DFT (r2SCAN) predicts that Ir2Ge5 (C2/c) has a V/N of 17 A^3/atom.
r²SCAN+rVV10 predicts that monoclinic ZnCoP$_2$S$_6$ (P2$_1$) has a bulk elastic modulus of 37 GPa.
DFT (r2SCAN) gives the (30-1) face of monoclinic TiTaVIr$_3$Ge$_2$Bi (Cm) (remark: may be polar) an E$_{surf}$ of 1.8 J/m2.
DFT (r2SCAN) gives trigonal manganese iron silicide (MnFeSi) (P3m1) a V/N of 11 A^3/atom.
DFT (r2SCAN) gives the (100) face of tetragonal cobalt niobium oxide (CoNbO$_4$) (I4$_1$md) (no spin) an E$_{surf}$ of 1.0 J/m2.
DFT (r2SCAN) gives orthorhombic Hf$_4$TlC$_2$Bi$_3$ (Amm2) a formation energy per atom of -0.5 eV atom⁻¹.
DFT (r2SCAN) predicts that hexagonal Ti$_5$SiSb$_3$ (P6$_3$/mcm) has a shear modulus of elasticity of 78 GPa and an E of 193 GPa.
DFT (r2SCAN) gives Ag3PO4 (P-43m) a formation energy per atom of -1.2 eV atom⁻¹. In experiments on Ag3PO4 (P-43n), the formation enthalpy is -988.31 kJ/mol.
DFT (r2SCAN) gives the (110) face of tetragonal intermetallic TiV$_2$Mn$_2$ (I4/mmm) a work function Φ of 4.4 eV.
r²SCAN+rVV10 gives the (010) face of monoclinic Al$_3$SbP$_2$ (Cc) an E$_{surf}$ of 0.9 J/m2.
DFT (r2SCAN) gives orthorhombic beryllium fluoride (BeF$_2$) (Cmcm) a bulk elastic modulus of 31 GPa. In the lab, BeF2 (amorphous) shows a bulk modulus of 19 GPa (adiabatic).
a hydrogen-like model (on r²SCAN's band mass) predicts that a vacancy on the N sublattice (VN) in triclinic Zn$_8$Ga$_4$TaSb$_3$N$_{16}$ (P1) (remark: a hydrogen-like estimate) has a DD-RSH-CAM donor ionization energy of 0.02 eV and a distance of the deepest anion-vacancy transition level from the closest band edge in DD-RSH-CAM of 0.02 eV.
DFT (r2SCAN) predicts that orthorhombic sodium technetium oxide (NaTcO$_3$) (Pnma) has a ρ of 5.11 g/cm^3, an energy relative to competing phases of -5 meV atom⁻¹, an E$_{coh}$ per atom of 4.95 eV atom⁻¹ and a N(E$_F$) of 0.31 per eV per atom.
DFT (r2SCAN) predicts that tetragonal intermetallic Ti$_{15}$Ga$_5$Sn$_4$ (I4/mcm) has a calculated energy band gap of 0.0 eV.
DFT (r2SCAN) predicts that rhombohedral magnesium hafnium oxide (MgHfO$_3$) (R3c) has a shear modulus of elasticity of 98 GPa and an E of 247 GPa.
the study of doping limits (r²SCAN+rVV10, against HSE06's band edges) predicts that tetragonal calcium tin selenide (CaSnSe$_2$) (I4$_1$/amd) has a p-type dopability limit above the valence band edge of -0.97 eV and an n-type doping limit below the CBM of 0.69 eV.
DFT (r2SCAN) gives the (001) surface of Nb4Mo7Au6Si20 (I4/mmm) (another cut) an E$_{surf}$ of 1.2 J/m2.
DFT (r2SCAN) predicts that rhombohedral palladium copper aluminum arsenide (PdCu$_5$AlAs$_2$) (R3m) has a formation energy per atom of -0.1 eV atom⁻¹.
DFT (r2SCAN) predicts that a neutral Mg vacancy in Mg2Ni3Pt (Cmcm) has a change in net spin moment caused by a single vacancy of 0.78 μ_B.
DFT (r2SCAN) gives trigonal K$_3$Ta$_2$As$_4$O$_{12}$Cl (P-3) a bulk elastic modulus of 25 GPa.
DFT (r2SCAN) gives orthorhombic titanium tin oxide (Ti$_7$Sn$_3$O$_{20}$) (Cmmm) a ρ of 5.13 g/cm^3, an energy relative to competing phases of 37 meV atom⁻¹ and an E$_{coh}$ per atom of 6.16 eV atom⁻¹.
DFT (r2SCAN) predicts that B$_{32}$CuFe$_{23}$V$_8$ (Pmm2) (spin-unpolarized) has a ρ of 6.80 g/cm^3, an E$_{coh}$ per atom of 5.68 eV atom⁻¹ and a N(E$_F$) of 0.636 per eV per atom.
DFT (r2SCAN) predicts that tetragonal yttrium osmium silicide (Y$_2$Os$_3$Si$_5$) (P4/mnc) has a magnetic moment of 0.0 μ_B/atom.
DFT (r2SCAN) predicts that spinel CdGa$_2$O$_4$ (Fd-3m) has a ρ of 6.57 g/cm^3, an energy relative to competing phases of -12 meV atom⁻¹ and an E$_{coh}$ per atom of 4.45 eV atom⁻¹. Experiment gives it a density of 6.62 g/cm³ (spinel, X-ray density).